Calculated properties

Bi2Si3O9 (space group P63/m), Sr substituting for Bi, 1 in 4 / HSE06 hybrid DFT / substitutional energy -2.1 eV
Co<sub>2</sub>Np (space group Fd-3m, No. 227), point defect Au<sub>Co</sub>, 1/16 substitution / BEEF-vdW (remark: doubtful: it includes the strain energy of another functional's geometry) / substitutional energy 0.7 eV
beta-MoGe2 (space group I4/mmm), Mn substituting for Mo, 1 in 9 / DFT (PBEsol) / substitutional energy 1.0 eV
ZnCd<sub>2</sub>MgO<sub>4</sub> (space group Cm, No. 8), point defect In<sub>Mg</sub> (site 1 of 2), 1/4 substitution / r2SCAN+SOC (remark: doubtful: it includes the strain energy of another functional's geometry) / substitutional energy 2.5 eV
L12 Pd<sub>3</sub>Fe (space group Pm-3m, No. 221), point defect Ag<sub>Fe</sub>, 1/8 substitution / SevenNet-0 (machine-learned potential) / substitutional energy 0.0 eV
Sc5ZrN6 (space group C2/m), C substituting for N (site 2 of 2), 1 in 18 / HSE06 hybrid DFT / substitutional energy 2.6 eV
Bi<sub>2</sub>K<sub>2</sub>RbCs<sub>3</sub> (space group P3m1, No. 156), point defect Na<sub>Rb</sub>, 1/4 substitution / rev-vdW-DF2 (remark: doubtful: it includes the strain energy of another functional's geometry) / substitutional energy 0.4 eV
Bi<sub>3</sub>Sb<sub>3</sub>S<sub>4</sub>Te<sub>5</sub> (space group P1, No. 1), point defect Si<sub>Bi</sub> (next to 3 S and 3 Te), 1/6 substitution / HSE06+D3(BJ) (remark: doubtful) / substitutional energy 0.7 eV
GeSi<sub>2</sub> (space group Pmna, No. 53), point defect Co<sub>Si</sub> (next to 4 Si), 1/16 substitution / AM05 (remark: doubtful: it includes the strain energy of another functional's geometry) / substitutional energy 1.6 eV
GaCoMo (space group F-43m, No. 216), substitutional vanadium impurity at the Mo site, 1/8 substitution / DFT (PBEsol) (remark: doubtful) / substitutional energy -0.2 eV
AlY<sub>3</sub>C<sub>3</sub> (space group Pmma, No. 51), point defect Ga<sub>Al</sub>, 1/4 substitution / r2SCAN meta-GGA / substitutional energy -0.1 eV
CaHf3N4 (space group P63/mmc), Nb substituting for Ca, 1 in 6 / PET-MAD-S 1.6 (machine-learned potential) / substitutional energy 1.7 eV